## hydroxylated (101) face of α-cristobalite (SiO₂) bearing 4.9 Q³ silanols per nm², etch step (*CH2)SiF3 + HF(g) + NH3(g) → *CH3 + NH3(g) + SiF4(g) (HF breaking the last Si-C back bond, with NH3 as the proton's relay), lateral cell size: 1.63 nm²
rev-vdW-DF2//r2SCAN+rVV10 results
remark: not checked against measurements
ΔE (separated reactants → separated products): -0.96 eV
reaction energy from separated reactants to separated products at the most favorable site found: -1.00 eV
ΔE_rxn from isolated reactants to adsorbed products (before desorption): -1.54 eV
ΔE for desorbing both volatile reaction products: 0.59 eV

## gallium zinc oxide (amorphous, 5 Ga per 1 Zn), Zn atom (neighbours O at 1.98, 2.02, 2.16 and 2.18 Å; H at 1.68 Å; nearest metal Ga at 2.75 Å; 1.68 Å from the defect) at interstitial H (charge -1; as H on metal; nearest metals Zn at 1.7 Å, Ga at 1.7 Å, Zn at 2.8 Å, Ga at 3.1 Å and Ga at 3.1 Å)
LAK ΔSCF on r2SCAN geometries results
remark: not checked against measurements; a learned potential made the glass; usually not the lowest form at this charge; without the cell's charged background, about 0.2 eV higher per unit of positive charge
Zn 2p core-level binding energy shift relative to the Zn average in the defect-free film: -0.12 eV

## regular Si-O bond near the interface of HfO2/nitrided SiO2 on Si(001), 1.4 Å into the amorphous SiO2 from interface 2, the first interface of SiO2 with HfO2, total charge 0, reaction: Si-O + H2O → Si-OH + H-O
HSE06 results
remark: one path at one site in one model; not checked against measurements
reverse barrier: 0.41 eV

## ordered Hf₀.₅Zr₀.₅O₂ (Pc, #7), Ta dopant on a Hf site, polar orthorhombic phase, Hf and Zr in alternate (001) planes, charge 0, spin 1/2, about C1 symmetry, nucleus: Ta with 7 O at 2.03 to 2.27 Å, part of the defect and with the most spin
r2SCAN on HSE06 geometries results
remark: transition-metal guests' couplings missed their lab check; the orbital term is left out, and may be large; the isotropic part lacks core polarization; in a test radical the isotropic part was over 25% off the all-electron value
A_dip(¹⁸¹Ta) (A∥ = A_iso + 2A_dip): -62.1 MHz

## dissociation of Ni(CH₂CHCH₂)₂* into Ni(CH₂CHCH₂)* and CH₂CHCH₂* on the Ni/Si-terminated NiSi(111) surface precovered with 2.6 Si atoms per nm², periodic surface cell of 1.16 square nanometres
optB88-vdW//rev-vdW-DF2 results
remark: the same calculation in rev-vdW-DF2 missed its lab check on clean surfaces' barriers
barrier height from the adsorbed reactant to the transition state: 0.24 eV
transition-state energy relative to the gas-phase reactant: -1.57 eV
ΔΔE_TS (covered − clean, each vs. gas phase): 1.01 eV

## layered hexagonal (held flat) GaN with Ca on 8.33% of the cation sites and Hf on 8.33% of the cation sites, clamped to the wurtzite phase's (0001) plane at -2% biaxial strain, one quasi-random Ga40Ca4Hf4N48 cell
r2SCAN+rVV10 results
remark: not checked against measurements
energy relative to the wz film: 544.7 meV per formula unit

## hydroxylated α-Al2O3(0001), with 15.3 bridging OH per nm², reaction O-H* + (O)2SiH(NMe2)* → (O)3SiH* + HNMe2 (later ligand exchange; following O-H* + SiH(NMe2)3 → O-SiH(NMe2)2* + HNMe2 and then O-H* + O-SiH(NMe2)2* → (O)2SiH(NMe2)* + HNMe2; the grafted Si is bonded to two O of the surface), 1.37 nm² cell
HSE06-D3(BJ)//r2SCAN+rVV10 results
slab LUMO energy relative to vacuum after the reaction step (any gaseous product removed): -0.64 eV

## ordered Mg₀.₁₂₅Zn₀.₈₇₅Se (F4̄3m, #216), As dopant on a Mg site, atomically ordered alloy
DD-RSH-CAM results
As–Se nearest-neighbour bond length for charge +3: 2.36 angstrom
distance of the As atom from the lattice site, charge +3: 0.01 angstrom
As–Se nearest-neighbour bond length for charge +2: 2.46 angstrom
distance of the As atom from the lattice site, charge +2: 0.01 angstrom
As–Se nearest-neighbour bond length for charge +1: 2.52 angstrom
distance of the As atom from the lattice site, charge +1: 0.07 angstrom

## vacuum-separated Hf₀.₅Zr₀.₅O₂ (111) slab containing 6 cation layers and constructed from the monoclinic structure (space group P21/c), Hf and Zr in alternate planes, bare, doped with 1 Ge for Hf per 49 Å² cell, dopants in the second cation layer
PBEsol on r2SCAN+rVV10 geometries results
remark: not checked against measurements
solution energy (rutile GeO₂ consumed, monoclinic HfO₂ formed): 0.635 eV per Ge
Δ(E_vac,near − E_vac,far) on doping (faces near to and far from the dopants): 0.12 eV

## HfO₂(001) (monoclinic, hydroxylated, bridging OH at 7.6 nm⁻²), Zr atom (in C8H26N4Zr; bonded to 4 N, and to 2 O of the surface) of reacted Zr(NMe2)4 (turned into C8H26N4Zr (with H2 from the slab, on O)), surface coverage 0.95 nm⁻²
r2SCAN+rVV10 results
remark: other products may be lower
min. Zr-N bond distance: 2.05 angstrom
longest Zr-N bond distance: 2.45 angstrom
distance from Zr to the nearest surface O atom: 2.10 angstrom
longest Zr–O bond length to the surface: 2.26 angstrom
height above the topmost non-hydrogen atom of the adsorbate-free surface: 1.8 angstrom

## AlH3(N(CH3)3) adsorbed on Al/Ni-terminated NiAl(110) precovered with 2.4 dmap per nm², 1.64 nm² cell, dmap: 1-dimethylamino-2-propoxide
optB88-vdW//rev-vdW-DF2 results
remark: the same calculation in rev-vdW-DF2 missed its lab check on clean surfaces; the layer has a lower arrangement that the search missed; the clean surface's cell may differ in width
shift in adsorption energy vs. the clean surface (positive if weaker): 0.05 eV

## 3C-SiC (F-43m), Al on Si's site next to a vacancy of C, 3C polytype, charge 0, spin 1/2, about Cs symmetry, nucleus: C with 4 Si at 1.87 to 1.89 Å, 1.87 Å from the atom with the most spin, mean of 2 alike
HSE06 results
smallest-magnitude principal value of the ¹³C hyperfine tensor: 14.7 MHz
principal ¹³C hyperfine coupling constant of intermediate magnitude: 14.9 MHz
largest-magnitude principal value of the ¹³C hyperfine tensor: 28.1 MHz
core spin-polarisation contribution to the ¹³C Fermi contact term: -3.92 MHz

## IrAl₃ (P6₃/mmc, #194), freestanding nanowire (growth direction [101̄0], diameter 0.79 nm), modeled as a periodic Al₁₈Ir₆ cell of 24 atoms
r²SCAN results
fraction of bulk bonds broken in the ideal cut (bond cutoff 3.06 Å): 29 %
ratio of undercoordinated to total atoms N_uc/N_tot for the ideal bulk truncation: 83 %

## (001)-oriented SrTiO₃/SrHfO₃ perovskite superlattice, 1/3 cation-layer sequence, fully relaxed, Pc symmetry, pseudocubic axes ordered a ≤ b
r2SCAN+rVV10 results
remark: not checked against measurements; the cell is polar, so this may be a frozen ferroelectric's response; omits the quantum motion that keeps real SrTiO3 non-polar
P_ionic from formal oxidation states: 7.1 μC/cm2

## indium zinc oxide (amorphous, 1 In per 1 Zn), O atom (bonded to 1 In and 3 Zn; to 1 In and 2 Zn without the defect; 3.95 Å from the defect) at an O vacancy (charge +2; the missing O was bonded to 1 In and 2 Zn; nearest metals Zn at 2.1 Å, Zn at 2.1 Å, In at 2.5 Å, In at 3.4 Å and Zn at 3.5 Å)
r²SCAN results
remark: not checked against measurements; a learned potential made the glass; without the cell's charged background, about 0.2 eV higher per unit of positive charge; with the core hole its sign may differ
initial-state ΔBE(O 1s) vs. the O mean in the defect-free film: -0.22 eV
ΔE_B(O 1s, initial state) with respect to the same site in the defect-free cell: -0.01 eV

## Pd2Al3 (P-3m1), free-standing 0.64 nm diameter [10-10] nanowire, 15 atoms per repeat, as Al9Pd6, 300 K, current along the wire
PBEsol + non-self-consistent spin-orbit coupling on rescaled r2SCAN geometries results
remark: not checked against measurements; partly reconstructed from the ideal cut
ballistic conductance at E − E_F = -0.2 eV: 3.75 G₀
ballistic conductance at E − E_F = -0.1 eV: 3.45 G₀
ballistic conductance at E − E_F = +0.1 eV: 2.95 G₀
ballistic conductance at E − E_F = +0.2 eV: 1.61 G₀